Task: estimate the r²SCAN+U+rVV10 result for VF4 (space group Cmmm).
Answer: mean-field estimate of the ordering temperature 39 K, Curie–Weiss temperature 39 K and magnon energy bandwidth 43 meV